Simulation summary

Zn₂Si₂P₃Sb [C2, monoclinic] by mTASK → m_h* (harmonic average over directions) 0.260 m_e
TaLi₃Se₂Te₂ [Cmm2, orthorhombic] by GGA-PBEsol (remark: without LO-TO splitting) → top zone-centre optical mode 388 cm-1
ZnHg3SSeTe2 [Cm] by PET-OMAD-S (machine-learned potential) → shear sound speed (polycrystalline) 1.415 km s⁻¹, Debye characteristic temperature from elastic data 154.5 K
D022-Mn3Ga [I4/mmm], -2% uniaxial strain along [001] by PET-OMat-S (machine-learned potential) → average volume per atom 12.4 Å³/atom
NiCuScY [F4̄3m, cubic] by DFT-LDA → electronic density of states near the Fermi level (within about 0.2 eV) 0.716 states/eV per atom, ⟨v_F⟩ 4.520 10⁵ m/s
Ca₃Sr₃GeS₈ [R3̄m, rhombohedral] by SevenNet-0 (machine-learned potential) → modulus of rigidity (Hill average) 26.84 GPa, VRH Young's modulus 68.50 GPa, single-crystal elastic constant C11 81.90 GPa, single-crystal elastic constant C12 31.35 GPa, single-crystal elastic constant C13 36.50 GPa, single-crystal elastic constant C33 87.30 GPa
Ga₇P₃As₃Sb [R3m, rhombohedral] by PET-MAD-S 1.6 (machine-learned potential) → ΔE_f -0.41 eV per atom
Al₂CuPS₂ [I4̄m2, tetragonal] by GGA-PBEsol → bulk modulus B 89 GPa